Calculated properties

Crystal, Space group, Functional, Remark, Energy of mixing from ZrC and SnC in the F-43m structure [meV/atom]
ZrSn3C4, P-43m, HSE06, doubtful: it includes the strain energy of another functional's geometry, 63.98